DFT results

With optB88-vdW//rev-vdW-DF2, we obtain for the reaction HCOO* → CO2* + H* on Rh(111) precovered with 11.9 F per nm² (1.01 nm² cell) (remark: not checked against measurements) a reaction energy relative to isolated adsorbed species, without coadsorbate interactions of -0.45 eV.

With DFT (r2SCAN), we obtain for a Zn atom (bonded to 4 O; 3.86 Å from the defect) at an O vacancy holding one H (charge -1; as H on metal; the missing O was bonded to 1 In, 1 Ga and 1 Zn; nearest metals In at 1.5 Å, Ga at 1.7 Å, Zn at 1.9 Å, Zn at 3.4 Å and Zn at 3.4 Å) in amorphous InGaZnO4 of low density (5.24 g/cm³) (remark: not checked against measurements; a learned potential made the glass; metals trap two of the electrons, and in HSE06 such forms are almost never as stable as charge +1; without the cell's charged background, about 0.2 eV higher per unit of positive charge; with the core hole its sign may differ) an initial-state Zn 1s core-level binding energy shift relative to the Zn average in the defect-free film of 0.26 eV and a Zn 1s binding energy shift without final-state effects, relative to the same atom in the absence of the defect of 0.04 eV.

Calculations on single Fe atom on free-standing ML h-BN with an N-rich 5-7 tilt grain boundary (N-N bonds, misorientation 21.8°) (where the adatom comes to rest from above, 2D periodic sheet model with 96 atoms) with HSE06+rVV10 on r2SCAN+rVV10 geometries (remark: the cell has a second, opposite boundary) yield an ε_HOMO relative to E_vac on the atom's side of -4.16 eV and a LUMO energy relative to the vacuum level on the atom's side of -2.04 eV.

With harmonic transition-state theory on RPBE//rev-vdW-DF2, we obtain for the elementary step SiCl3CH3* → SiCl2CH3* + Cl* on the Si-terminated (210) surface of HfSi (cell with b < c < a) (remark: the reactant is unbound in this method, so this means little) a log10(k_f/s⁻¹) at 200 °C of 7.7, a log10(k_f/s⁻¹) at 300 °C of 8.5 and a log10(k_f/s⁻¹) at 400 °C of 9.1.

Calculations on the elementary step COOH* → CO2* + H* at the Ni/Si-terminated (111) surface of NiSi with harmonic transition-state theory on rev-vdW-DF2 (remark: this method missed its lab check on barriers) yield a log10(k_f/s⁻¹) at 200 °C of 7.4, a log10(k_f/s⁻¹) at 300 °C of 8.4, a log10(k_f/s⁻¹) at 400 °C of 9.1 and a log10 k_b (s⁻¹ per site, unit coverages) at 300 °C of 2.2.

Calculations on the gas-phase reaction Ti(NMe2)3(OCH2CF3) → Ti(NMe2)3 + OCH2CF3 with ωB97M(2)//PBE0-D3(BJ) (remark: not checked against measurements) yield a bond dissociation enthalpy, ΔH_298 of 468.1 kJ/mol.

With transition-state theory on HSE06-D3(BJ)//r2SCAN+rVV10, we obtain for the reaction C2H2N3* + H2 → triazole + H* at a full inhibitor layer of 1,2,4-triazole (bound by triazole + OH* → C2H2N3* + H2O; 3.4 per nm²) on amorphous SiO2 with 4.1 OH per nm² (1.45 nm² cell, gas at 10 Pa) (remark: r2SCAN+rVV10 missed its lab check on layers' densities and losses; one patch of a glass that a learned potential made; the loss may only thin the layer; the slab has a lower form) a log₁₀ of the net reaction rate per surface site (s⁻¹) at 150 °C, side reactions ignored of -13.0, a log₁₀ of the net reaction rate per surface site (s⁻¹) at 250 °C, side reactions ignored of -10.1, a log₁₀ of the net reaction rate per surface site (s⁻¹) at 350 °C, side reactions ignored of -8.1 and a log₁₀ of the net reaction rate per surface site (s⁻¹) at 450 °C, side reactions ignored of -6.6.

Calculations on an O atom (bonded to 2 In and 2 Ga; 2.94 Å from the defect) at an O vacancy holding two H (charge +2; as one H on metal and a hydroxyl; the missing O was bonded to 1 In, 1 Ga and 2 Zn; nearest metals Zn at 1.8 Å, Zn at 2.0 Å, Ga at 2.2 Å, In at 2.9 Å and Zn at 3.3 Å) in amorphous InGaZnO_x (In/Ga/Zn molar ratio 2/1/2) with HSE06 on r2SCAN geometries (remark: such values missed their lab check; a learned potential made the glass; the sign means little, as η is near 1) yield a ¹⁷O quadrupole coupling C_Q (eQV_zz/h) of 1.27 MHz.

Calculations on an O vacancy with added H near the interface of amorphous Al2O3 on amorphous In3GaZn2O8 (0.4 Å into the amorphous Al2O3 from interface 2) with hybrid DFT (HSE06) (remark: one site in one model; one charge is only metastable; the passivant doesn't stay bonded at the defect; a nearby site is lower; a lower state of another sort isn't counted; includes a wider rearrangement of the stack; its depth differs with its charge; this method missed its lab check) yield an E(+3/+2) − E_V, with E_V of amorphous In3GaZn2O8 of 3.01 eV.

With r2SCAN + T-matrix and Boltzmann transport, we obtain for chromium on the silicon site in beta-Si3N4 (charge q = 0, 2S = 2, n_def = 1×10²⁰ cm⁻³) (remark: this method missed its lab check; leaves out scattering by the defect's spin or reorientation; this method makes the pure crystal's conductivity far too high) a mean phonon-defect scattering rate τ⁻¹ at 2 THz from the mass perturbation V_M alone of 0.10 ns⁻¹, a mean phonon-defect scattering rate τ⁻¹ at 3 THz from the mass perturbation V_M alone of 0.75 ns⁻¹, a mean phonon-defect scattering rate τ⁻¹ at 4 THz from the mass perturbation V_M alone of 2.1 ns⁻¹, a mean phonon-defect scattering rate τ⁻¹ at 6 THz from the mass perturbation V_M alone of 20 ns⁻¹, a mean phonon-defect scattering rate τ⁻¹ at 8 THz from the mass perturbation V_M alone of 37 ns⁻¹ and a mean phonon-defect scattering rate τ⁻¹ at 12 THz from the mass perturbation V_M alone of 29 ns⁻¹.

Calculations on CsCl-type RuAl(100) (Al-term.) + 1 F(ads) per cell (in-plane cell area 142 Å²) with DFT (r2SCAN) yield a mean length of the Al–F bonds joining the added atoms to the substrate of 1.70 angstrom.

Calculations on CH3/Ni(111) with detailed balance with unit sticking on r2SCAN+rVV10//rev-vdW-DF2 (remark: the same calculation in rev-vdW-DF2 missed its lab check on binding energies) yield a desorption rate constant at 200 °C, log10(k/s⁻¹) of -5.6, a desorption rate constant at 300 °C, log10(k/s⁻¹) of -1.8 and a desorption rate constant at 400 °C, log10(k/s⁻¹) of 0.9.

With r2SCAN-D4//PBE0-D3(BJ), we obtain for the gas-phase reaction HfCpCl3 → HfCpCl2 + Cl (remark: not checked against measurements) a molar enthalpy of reaction at 298 K of 487.5 kJ/mol.

With ωB97M-V/SMD//B3LYP-D4, we obtain for the transition state in the aqueous cleavage of the Si-Cl bond of Si(OH)3-Cl by HF (3 further explicit waters, etchant at 1 mol/L, direct path with no adduct; at this point: Si-F forms, Si-Cl breaks and 2 H transfers) a Si-Cl Wiberg bond order (bond to the leaving group) of 0.72, a net atomic charge of the silicon centre from intrinsic atomic orbitals of 1.78 e, a charge of the departing Cl atom in the intrinsic atomic orbital basis of -0.46 e and a bond order (Wiberg) of the nascent Si–F bond of 0.19.

With a collision-limit estimate on ωB97M(2)//PBE0-D3(BJ) with Lindemann falloff, we obtain for the gas-phase reaction Ru(EtCp)(dmpd) → Ru(EtCp) + dmpd (dmpd: 2,4-dimethylpentadienyl) (remark: not checked against measurements; far from the other functionals) a log10 of the upper-bound first-order rate constant (s⁻¹) at 300 °C under 100 Pa of N2 of -29.2.

With PBEsol (partly with r2SCAN force constants) + T-matrix and Boltzmann transport, we obtain for carbon on the silicon site in zinc-blende Ge0.5Si0.5 in F-43m (ordered cell, neutral defect density 1e20 cm⁻³) (remark: the same calculation in r2SCAN missed its lab check; the real, disordered material conducts heat much less well) a loss of lattice thermal conductivity (LTC) at 300 K of 28 % and an increase in inverse thermal conductivity at 300 K of 3.7 m K/kW.

With PBE0-D3(BJ)//ωB97X-D3(BJ), we obtain for the gas-phase DEA pathway of TiCl2(OH)2 with TiCl2(OH)⁻ as the ionic fragment and OH as the neutral fragment (remark: not checked against measurements; a structure keeps a stray imaginary mode) a 0 K thermochemical limit for the reaction of 2.91 eV.

With r2SCAN+rVV10, we obtain for the Pt(001)/P4mm-PbTiO3(001)/Pt(001) junction in short circuit (17 cation planes thick, ending in PbO, fcc Pt strained to fit the film, abrupt single-domain model, with Ca in place of all the outermost cations at its top interface, polarized away from the top interface, at the interface that the polarization points toward) (remark: not checked against measurements) a d(outermost film cations–first electrode plane) of 2.68 angstrom, a rumpling of the electrode's first atomic plane of 0.03 angstrom, a Bader charge summed over the near half of the electrode, per interface area of -2.01 e/nm², an average net charge on the film's outermost oxygen atoms from Bader analysis of -1.16 e and a maximum O–cation rumpling at the film's termination (positive for O outward) of -0.43 angstrom.

Calculations on germanium on the aluminum site in α-Al2O3 with r2SCAN with HSE06 band edges (remark: a charge may not be stable; this method missed its lab check) yield a lowest stable defect charge state of -3 e.

With hybrid DFT (HSE06), we obtain for a pair made of an interstitial hydrogen atom and lanthanum on the hafnium site in monoclinic HfO2 in P21/c (charge +1, spin 1/2, about C1 symmetry, nucleus: H with 1 O at 0.98 Å, 1 Hf at 2.33 Å and 1 La at 2.85 Å, part of the defect, 3.95 Å from the atom with the most spin) an eigenvalue of A(¹H) closest to zero of -0.81 MHz, a ¹H A-tensor principal component of second-largest magnitude of -0.98 MHz and a ¹H A-tensor principal component of greatest magnitude of 1.71 MHz.

Calculations on the reaction O-H* + Ru(acac)3 → O-Ru(acac)2* + Hacac (Ru(acac)3 = tris(acetylacetonato)ruthenium) on a-TiO2 with a surface OH coverage of 4.1 per nm² (1.46 nm² surface unit cell, gas-phase pressure of 10 Pa) with transition-state theory on optB88-vdW//r2SCAN+rVV10 (remark: r2SCAN+rVV10 missed its lab check on sticking probabilities; a lower, reacted state exists; one patch of a glass that a learned potential made; the saddle covers only part of the step) yield an Arrhenius activation energy E_a with the adsorbed state as initial state, T = 250 °C of 1.20 eV, a log10 of the forward rate constant from the adsorbed state (s⁻¹) at 250 °C of 0.7, a decadic logarithm of the reverse reaction rate constant, k in s⁻¹, at 250 °C of 3.0 and a log10 of the reaction probability at 250 °C of -4.5.

Calculations on TiPdGe in Pnma (r2SCAN-optimized geometry with lattice parameters b < a < c) with r2SCAN + Boltzmann transport with a constant mean free path (remark: this method missed its lab check; its Fermi surface is small, so slight doping could change this greatly; the bands' parts of the mean Hall coefficient nearly cancel, so unequal scattering could change even its sign) yield an ordinary low-field Hall coefficient R_H for B ∥ a at 295 K (negative for electrons) of -22.3 ×10⁻¹⁰ m³/C, an initial slope dρ_H/dB of the ordinary Hall resistivity for B ∥ b at 295 K (negative if electron-like) of 103 ×10⁻¹⁰ m³/C, a weak-field ordinary Hall constant at 295 K for a c-axis field (positive if hole-like) of 51.6 ×10⁻¹⁰ m³/C and a directional mean of the ordinary Hall coefficient for ω_cτ ≪ 1 at 295 K (R_H < 0 for electrons) of 44.1 ×10⁻¹⁰ m³/C.

Calculations on interstitial O near the interface of amorphous Al2O3 on amorphous InGa3Zn2O8 (0.9 Å into the amorphous InGa3Zn2O8 from interface 2, bonded to 1 Al + 1 In + 1 O at charge +2, bonded to 1 Ga + 1 In + 1 Zn at charge -2) with DFT (r2SCAN) (remark: one site in one model; a metastable level in HSE06; the glass itself may hold the carrier; includes a wider rearrangement of the stack; the defect moves or rebonds away from this site; not converged with the cell's size; its depth differs with its charge; the same calculation in HSE06 missed its lab check) yield an E(0/-1) − E_V, with E_V of amorphous InGa3Zn2O8 of 0.70 eV and an E(-1/-2) − E_V, with E_V of amorphous InGa3Zn2O8 of 0.46 eV.

Calculations on an O atom (bonded to 2 In, 1 Ga and 1 Zn at 1.98 to 2.21 Å) in amorphous InGaZnO_x (In/Ga/Zn molar ratio 4/1/1) (quenched sample no. 4, free of defects) with r2SCAN with semicore states (remark: such values missed their lab check; a learned potential made the glass) yield a ¹⁷O quadrupole coupling C_Q (eQV_zz/h) of -2.54 MHz.